Simulation summary

r2SCAN+rVV10 gives the reaction Hf-O + HBr → Hf-Br + H-O of one molecule with one Hf-O bond in amorphous HfO2 (lowest found in a search over such bonds) (remark: this method missed its lab check on reaction energies; a learned potential made the glass; the search is unsure in glasses with a metal) an energy change on reaction, starting from the free gas and the gas-free glass (negative when favoured) of -0.26 eV.
rev-vdW-DF2 predicts that the reaction CCHCHCHO* + O* → CCHCHCO* + OH* on the Ru(10-11) surface (remark: not checked against measurements) has an energy of reaction with all species adsorbed separately of 0.16 eV.
RPBE//r2SCAN+rVV10 predicts that the reaction CH3* + H* → CH4(g) (recombinative desorption) at two bonded surface atoms (Ga-CH3 and P-H) on otherwise uncovered (110) surface of In0.5Ga0.5P (periodic surface cell, 1.36 nm²) (remark: not checked against measurements; one random arrangement of the alloy) has an energy change of reaction, final state = separated products of -0.42 eV, a reaction energy ΔE before by-product desorption, products adsorbed of -0.26 eV and a ΔE_des of the gaseous product of -0.16 eV.
rev-vdW-DF2 predicts that Mo(CH3)_ads → Mo_ads + CH3_ads on molybdenum (110) (remark: this method puts whole depositions too far uphill) has an energy of reaction with all species adsorbed separately of -0.47 eV.
rev-vdW-DF2//r2SCAN+rVV10 gives the reaction MoO2Cl2 → MoO2Cl* + Cl* at a full inhibitor layer of trimethoxy(propyl)silane (bound by Si(nPr)(OMe)3 → SiC6H15O3* + ½ H2; 1.8 per nm²), less one molecule per cell, on clean platinum (111) surface (simulation cell cross-section 1.67 nm²) (remark: not checked against measurements) an energy of the adsorbed products relative to the separated reactants of -1.86 eV.
HSE06-D3(BJ)//r2SCAN+rVV10 predicts that the reaction O-H* + Hf(NMe2)4 → O-Hf(NMe2)3* + HNMe2 (Hf(NMe2)4 = tetrakis(dimethylamido)hafnium) at a full inhibitor layer of aniline (bound by aniline + OH* → C6H6N* + H2O; 2.7 per nm²), less one molecule per cell, on amorphous TiO2 surface with an OH density of 4.1 nm⁻² (simulation cell cross-section 1.46 nm²) (remark: not checked against measurements; one patch of a glass that a learned potential made; the separated products may be too high) has a reaction energy including product desorption, relative to the separated reactants of -2.17 eV.
PBE0-D3(BJ) on r2SCAN+rVV10 geometries predicts that the reaction Si-C + NH3 → Si-NH2 + H-C of one molecule with one Si-C bond in a-SiCN:H with 21 at.% H (modeled as Si46N32C26H28) (min. found across such bonds) (remark: the same calculation in r2SCAN+rVV10 missed its lab check on reaction energies; the glass is a bond-switching model; this glass's gap and easiest reactions may be those of defects) has an energy change on reaction, starting from the free gas and the gas-free glass (negative when favoured) of -1.18 eV.
RPBE//rev-vdW-DF2 gives CH2CHCH2(a) → CH2CHCH(a) + H(a) on the Rh(111) facet (remark: not checked against measurements) an energy of reaction with all species adsorbed separately of 0.19 eV.
RPBE//rev-vdW-DF2 gives the conversion of adsorbed Ta(CH3)3Cl2 and adsorbed AlH(CH3)2 into adsorbed Ta(CH3)3Cl and adsorbed AlH(CH3)2Cl on Al-terminated Al3Ta(110) (remark: this method puts whole depositions too far uphill; an adsorbed state has a lower form, perhaps behind a barrier) an energy of reaction with all species adsorbed separately of -1.04 eV.
rev-vdW-DF2 predicts that the reaction Al(acac)(CH3)* → Al(CH3)* + acac* on Al-terminated θ-CuAl2(001) (acac: acetylacetonate) (remark: this method puts whole depositions too far uphill; the surface itself rearranges) has an energy of reaction with all species adsorbed separately of 0.58 eV.
rev-vdW-DF2//r2SCAN+rVV10 gives the reaction Ti(NMe2)3* → Ti(NMe2)2* + NMe2* (further dissociation; following Ti(NMe2)4 → Ti(NMe2)3* + NMe2*; the grafted Ti is bonded to three Ir of the surface) on adsorbate-free Ir(111) (periodic surface cell, 1.02 nm²) (remark: not checked against measurements) an energy change of the reaction of 0.75 eV.
r2SCAN+rVV10 predicts that the reaction BH2* → BH* + H* (decomposition of an adsorbed fragment; the group's H moves to a surface Si atom that is three or more bonds from its site, and its B atom bonds to a surface Si atom that is two bonds from its site) at the two atoms of one dimer (Si-BH2 and Si-H) on otherwise clean Si(001)-2×1, strained by −1.5% in its plane (2.29 nm² cell) (remark: not checked against measurements; the initial surface has a lower form; the surface rearranged as it relaxed) has an E_rxn to the product, at the best site located of -1.15 eV.
optB88-vdW//rev-vdW-DF2 predicts that the decomposition SiH2I* → SiH2* + I* over MnP-structured RhSi (011), Si termination, axes b < a < c (remark: not checked against measurements) has an energy of reaction with all species adsorbed separately of -0.09 eV.
rev-vdW-DF2 predicts that the elementary step CH3CHCHN(CH2)CH2* + * → CH2CHCHN(CH2)CH2* + H* on NiSi2(111) with Si termination (remark: not checked against measurements) has an energy of reaction with all species adsorbed separately of 0.62 eV.
RPBE//rev-vdW-DF2 predicts that the elementary step AlHCl* + * → AlH* + Cl* on Al3Ti(110) with Al termination (remark: this method puts whole depositions too far uphill) has an energy of reaction with all species adsorbed separately of 0.36 eV.
PBE0-D3(BJ) on r2SCAN+rVV10 geometries predicts that the reaction Al-N + H2O → Al-OH + H-N of one molecule with one Al-N bond in Al3O3N with an amorphous structure (3-bond average, typical sites) (remark: the same calculation in r2SCAN+rVV10 missed its lab check on reaction energies; a learned potential made the glass; the search is unsure in glasses with a metal; many such bonds gave no path; at some sites the attacked bond doesn't fully break) has an energy change on reaction, starting from the free gas and the gas-free glass (negative when favoured) of 0.38 eV.
r2SCAN+rVV10 gives the reaction Hf-N-H* + Si2Cl6 → Hf-N-Si(SiCl3)Cl2* + HCl (next cycle's ligand exchange; following N-H* + HfCl4 → N-HfCl3* + HCl and then N-HfCl3* + NH3 → N-HfCl2(NH2)* + HCl and then N-HfCl2(NH2)* + NH3 → N-HfCl(NH2)2* + HCl and then N-HfCl(NH2)2* + NH3 → N-Hf(NH2)3* + HCl; the grafted Hf is bonded to one N and two NH2 of the surface; SiCl3 = trichlorosilyl) on NH2/NH-terminated β-Si3N4(0001) (6.0 NH2 nm⁻², 6.0 NH nm⁻²) (periodic surface cell, 1.50 nm²) (remark: not checked against measurements; the by-product is still bonded) a product-complex energy relative to the separated reactants (products adsorbed, not yet desorbed) of -1.30 eV and a ΔE_des of the gaseous product of 0.71 eV.
RPBE//rev-vdW-DF2 gives the reaction CH2CHC* + O* → CHCHC* + OH* on the Co(0001) surface (remark: not checked against measurements) an energy of reaction with all species adsorbed separately of 0.29 eV.
rev-vdW-DF2 on r2SCAN+rVV10 geometries gives the reaction Si-N + H2O → Si-OH + H-N of one molecule with one Si-N bond in hydrogenated amorphous silicon nitride (SiN:H) with 20% H (modelled as Si44N62H26) (mean over 3 typical bonds) (remark: the same calculation in r2SCAN+rVV10 missed its lab check on reaction energies; the glass is a bond-switching model; many such bonds gave no path; at some sites the attacked bond doesn't fully break; at some sites it includes a lasting rearrangement of the glass) an energy change on reaction, starting from the free gas and the gas-free glass (negative when favoured) of 1.30 eV.
RPBE//r2SCAN+rVV10 predicts that the ligand transfer F* + Si(CH3)4 → CH3* + SiF(CH3)3, which hands CH3 to a top Zr atom (originally bonded to 5 F and 3 O) on fluorinated monoclinic ZrO2(-111), with 18.0 F per nm² (1.33 nm² cell) (remark: not checked against measurements; other bonds change too; the starting site has a lower form; the surface is metastable, as it has a lower form) has a final-state energy before desorption, relative to the separated reactants of 1.95 eV.
RPBE//r2SCAN+rVV10 predicts that the etch step (*C)3SiF + H(g) → Si-H-C, with the radical bridging the two atoms whose bond has parted (H• breaking the Si-C back bond, from the C side) on 4H-SiC(0001) surface with each topmost Si atom terminated by one F atom (supercell cross-section 0.98 nm²) (remark: not checked against measurements; on the hexagonally stacked one of this polytype's two terraces) has a product energy relative to the separated reactants of 1.13 eV.
optB88-vdW//rev-vdW-DF2 gives the reaction Al(CH2CHCH2)(N(CH3)2)2* → Al(CH2CHCH2)(N(CH3)2)* + N(CH3)2* on Al/Co-terminated CoAl(110) (remark: this method puts whole depositions too far uphill; the program warned about an electronic state) an energy of reaction with all species adsorbed separately of 0.29 eV.
rev-vdW-DF2 predicts that SiH2(ads) → SiH(ads) + H(ads) on Si-terminated C54-phase TiSi2(111) (remark: not checked against measurements) has an energy of reaction with all species adsorbed separately of -0.11 eV.
RPBE//rev-vdW-DF2 predicts that the surface reaction AlH2(acac)(ads) → AlH2(ads) + acac(ads) on Al/Ni-terminated NiAl(110) (acac: acetylacetonate) (remark: this method puts whole depositions too far uphill) has an energy of reaction with all species adsorbed separately of 1.32 eV.